Computed values

According to RPBE on r2SCAN geometries, Rh substituting for Cu in amorphous Cu50Zr50 (avg. over sites) (remark: the same calculation in r2SCAN missed its lab check; a learned potential made the glass; some hops end in hardly any well; sites were chosen for an easy hop of the host's atom) has an activation energy of the vacancy hop relative to Cu's own (barrier difference less binding) of -0.06 eV.